Computed values

Calculations on InN4Sc2Y in #99 (+0.75% biaxial strain in the (001) plane) with r²SCAN yield a calculated band gap Eg of 0.82 eV.

Calculations on CrIr2Ru4Ti in #65 with HSE yield an enthalpy of formation of -0.10 eV per atom.

With HSE, we obtain for CaGeAs2 in I-42d an enthalpy of formation of -0.57 eV per atom.

With SOGGA, we obtain for In2Se in R-3m (on the lattice of In2S) a calculated band gap Eg of 0.00 eV.